DFT results

PBE0-D3(BJ) gives the gas-phase reaction BH3(PH3) → BH3 + PH3 a B-L bond length in the reactant (L = leaving ligand, bound through P) of 1.911 Å, an overall Wiberg-Mayer bond order between the leaving ligand and the rest of the complex of 0.98, a reciprocal of the compliance constant of the bond that breaks of 179 N/m, a sum of Bader atomic charges over the leaving ligand in the reactant of 0.08 e and a vertical electronic dissociation energy (unrelaxed fragments) of 183 kJ/mol.